First-principles data

According to HSE06 on r2SCAN+rVV10 geometries, tetragonal (P42/nmc) ZrO2 with Sc on 12.5% of the cation sites and compensating vacancies on 3.12% of the O sites (clamped to the polar phase's (111) plane at 0% biaxial strain, in its own lowest orientation, one quasi-random Zr28Sc4O62 cell) (remark: the same calculation in r2SCAN+rVV10 missed its lab check; the polar phase is strongly distorted) has a ΔE relative to the polar Pca2_1 film of -2.2 meV per formula unit.
At the DFT (LDA) level, tetragonal (P42/nmc) ZrO2 with Ba on 6.25% of the cation sites and compensating vacancies on 3.12% of the O sites (clamped to the polar phase's (111) plane at +2% biaxial strain, in its own lowest orientation, one quasi-random Zr30Ba2O62 cell) (remark: the same calculation in r2SCAN+rVV10 missed its lab check; the polar phase is strongly distorted; the tetragonal cell is distorted, and is tetragonal only on average) shows a ΔE relative to the polar Pca2_1 film of -20.0 meV per formula unit.
According to DFT-r2SCAN, the polar Pca2₁ phase of ZrO₂ with 6.25 cat.% Sr and compensating vacancies on 3.12% of O sites (epitaxial constraint: polar phase (001), biaxial strain -2%, orientation of lowest energy for this phase, 1 SQS, Zr₃₀Sr₂O₆₂) (remark: not checked against measurements) has a ΔE relative to the polar Pca2_1 film of -22.5 meV per formula unit.
According to DFT-r2SCAN, vacancy-compensated Gd-doped HfO₂ in the antipolar Pbca structure, 12.5% Gd on cation sites, 3.12% V_O on O sites (epitaxial constraint: polar phase (111), biaxial strain -2%, orientation of lowest energy for this phase, 1 SQS, Hf₂₈Gd₄O₆₂) (remark: not checked against measurements) has a ΔE relative to the polar Pca2_1 film of 4.1 meV per formula unit.
According to DFT (LDA), m-phase ZrO₂ (P21/c) with a titanium content of 12.5% of all cations (epitaxial constraint: polar phase (001), biaxial strain +2%, orientation of lowest energy for this phase, 1 SQS, Zr₂₈Ti₄O₆₄) (remark: not checked against measurements) has a ΔE relative to the polar Pca2_1 film of -70.3 meV per formula unit.
At the HSE06 on r2SCAN+rVV10 geometries level, antipolar orthorhombic Pbca Hf₀.₅Zr₀.₅O₂ with a titanium cation fraction of 12.5% (epitaxial constraint: polar phase (111), biaxial strain +2%, orientation of lowest energy for this phase, 1 SQS, Hf₁₄Zr₁₄Ti₄O₆₄) (remark: not checked against measurements) shows a ΔE relative to the polar Pca2_1 film of 30.1 meV per formula unit.
According to r2SCAN+rVV10, the polar Pca2₁ phase of ZrO₂ with 12.5 cat.% La and compensating vacancies on 3.12% of O sites (epitaxial constraint: polar phase (001), biaxial strain +2%, orientation of lowest energy for this phase, 1 SQS, Zr₂₈La₄O₆₂) (remark: not checked against measurements; the polar phase is strongly distorted; the best-oriented polar phase is strongly distorted) has a ΔE relative to the polar Pca2_1 film of -16.0 meV per formula unit.
At the r2SCAN+rVV10 level, vacancy-compensated Be-doped Hf₀.₅Zr₀.₅O₂ in the antipolar Pbca structure, 3.12% Be on cation sites, 1.56% V_O on O sites (epitaxial constraint: polar phase (001), biaxial strain +2%, orientation of lowest energy for this phase, 1 SQS, Zr₁₆Hf₁₅BeO₆₃) (remark: not checked against measurements) shows a ΔE relative to the polar Pca2_1 film of -21.7 meV per formula unit.
At the DFT (LDA) level, polar orthorhombic Hf₀.₅Zr₀.₅O₂ (space group Pca2₁) (epitaxial constraint: polar phase (101), biaxial strain +1%, orientation of lowest energy for this phase, 1 SQS, Hf₁₆Zr₁₆O₆₄) (remark: not checked against measurements) shows a ΔE relative to the polar Pca2_1 film of 0.3 meV per formula unit.
At the DFT (LDA) level, vacancy-compensated Er-doped HfO₂ in the antipolar Pbca structure, 6.25% Er on cation sites, 1.56% V_O on O sites (epitaxial constraint: polar phase (111), biaxial strain +2%, orientation of lowest energy for this phase, 1 SQS, Hf₃₀Er₂O₆₃) (remark: not checked against measurements) shows a ΔE relative to the polar Pca2_1 film of -7.4 meV per formula unit.
At the r2SCAN+rVV10 level, HfO₂:Ce (Pca2₁, Ce on 12.5% of cation sites) (epitaxial constraint: polar phase (111), biaxial strain +2%, orientation of lowest energy for this phase, 1 SQS, Hf₂₈Ce₄O₆₄) (remark: not checked against measurements) shows a ΔE relative to the polar Pca2_1 film of 0.0 meV per formula unit.
At the DFT (LDA) level, o-ZrO₂ (Pca2₁, polar) with 1.56% of O sites vacant and uncompensated (epitaxially constrained to the polar phase's -2% biaxially strained (001) plane, in its own most stable orientation, Zr₃₂O₆₃ cell) (remark: not checked against measurements) shows a ΔE relative to the polar Pca2_1 film of -22.6 meV per formula unit.
At the r2SCAN+rVV10 level, vacancy-compensated Al-doped ZrO₂ in the antipolar Pbca structure, 12.5% Al on cation sites, 3.12% V_O on O sites (epitaxial constraint: polar phase (001), biaxial strain -2%, orientation of lowest energy for this phase, 1 SQS, Zr₂₈Al₄O₆₂) (remark: not checked against measurements; the polar phase is strongly distorted) shows a ΔE relative to the polar Pca2_1 film of 14.2 meV per formula unit.
According to DFT (LDA), antipolar orthorhombic (Pbca) Hf0.5Zr0.5O2 with Gd on 12.5% of the cation sites and compensating vacancies on 3.12% of the O sites (clamped to the polar phase's (001) plane at 0% biaxial strain, in its own lowest orientation, one quasi-random Hf14Zr14Gd4O62 cell) (remark: not checked against measurements) has a ΔE relative to the polar Pca2_1 film of 1.0 meV per formula unit.
According to DFT-r2SCAN, the polar Pca2₁ phase of Hf₀.₅Zr₀.₅O₂ with 3.12 cat.% Sr and compensating vacancies on 1.56% of O sites (epitaxial constraint: polar phase (111), biaxial strain 0%, orientation of lowest energy for this phase, 1 SQS, Zr₁₆Hf₁₅SrO₆₃) (remark: not checked against measurements) has a ΔE relative to the polar Pca2_1 film of 0.0 meV per formula unit.
At the r2SCAN+rVV10 level, vacancy-compensated Sr-doped HfO₂ in the antipolar Pbca structure, 3.12% Sr on cation sites, 1.56% V_O on O sites (epitaxial constraint: polar phase (001), biaxial strain +2%, orientation of lowest energy for this phase, 1 SQS, Hf₃₁SrO₆₃) (remark: not checked against measurements) shows a ΔE relative to the polar Pca2_1 film of -33.2 meV per formula unit.
According to DFT (LDA), polar orthorhombic (Pca21) HfO2 with Y on 12.5% of the cation sites and compensating vacancies on 3.12% of the O sites (clamped to the polar phase's (001) plane at +2% biaxial strain, in its own lowest orientation, one quasi-random Hf28Y4O62 cell) (remark: not checked against measurements) has a ΔE relative to the polar Pca2_1 film of -16.2 meV per formula unit.
According to HSE06 on r2SCAN+rVV10 geometries, Lu-doped tetragonal (P42/nmc) Hf₀.₅Zr₀.₅O₂ with Lu on 6.25% of cation sites and compensating vacancies on 1.56% of O sites (epitaxial constraint: polar phase (111), biaxial strain +2%, orientation of lowest energy for this phase, 1 SQS, Hf₁₅Zr₁₅Lu₂O₆₃) (remark: the same calculation in r2SCAN+rVV10 missed its lab check; the tetragonal cell is distorted, and is tetragonal only on average) has a ΔE relative to the polar Pca2_1 film of 13.8 meV per formula unit.
According to HSE06 on r2SCAN+rVV10 geometries, polar orthorhombic (Pca21) ZrO2 with uncompensated vacancies on 3.12% of the O sites (clamped to the polar phase's (111) plane at -2% biaxial strain, in its own lowest orientation, Zr32O62 cell) (remark: not checked against measurements) has a ΔE relative to the polar Pca2_1 film of 0.0 meV per formula unit.
According to DFT-PBEsol, La/Ta co-substituted Pca2₁ ZrO₂ (La on 6.25% of cation sites, Ta on 6.25% of cation sites) (epitaxial constraint: polar phase (001), biaxial strain -2%, orientation of lowest energy for this phase, 1 SQS, Zr₂₈La₂Ta₂O₆₄) (remark: not checked against measurements) has a ΔE relative to the polar Pca2_1 film of -21.2 meV per formula unit.
At the r2SCAN+rVV10 level, HfO₂ in the centrosymmetric, antipolar orthorhombic Pbca structure (coherent with the (101) plane of the polar phase at +3% biaxial strain, in its own most stable orientation) (remark: not checked against measurements) shows a ΔE relative to the polar Pca2_1 film of -9.2 meV per formula unit.
At the HSE06 on r2SCAN+rVV10 geometries level, Hf₀.₅Zr₀.₅O₂:Ce (Pca2₁, Ce on 12.5% of cation sites) (epitaxial constraint: polar phase (001), biaxial strain 0%, orientation of lowest energy for this phase, 1 SQS, Hf₁₄Zr₁₄Ce₄O₆₄) (remark: not checked against measurements) shows a ΔE relative to the polar Pca2_1 film of 0.0 meV per formula unit.
According to HSE06 on r2SCAN+rVV10 geometries, vacancy-compensated In-doped ZrO₂ (monoclinic, P21/c) with 6.25% In on cation sites and 1.56% vacancies on O sites (epitaxial constraint: polar phase (001), biaxial strain 0%, orientation of lowest energy for this phase, 1 SQS, Zr₃₀In₂O₆₃) (remark: not checked against measurements) has a ΔE relative to the polar Pca2_1 film of -50.5 meV per formula unit.
According to DFT-PBEsol, the polar Pca2₁ phase of HfO₂ with 12.5 cat.% Sc and compensating vacancies on 3.12% of O sites (epitaxial constraint: polar phase (001), biaxial strain 0%, orientation of lowest energy for this phase, 1 SQS, Hf₂₈Sc₄O₆₂) (remark: not checked against measurements) has a ΔE relative to the polar Pca2_1 film of 0.0 meV per formula unit.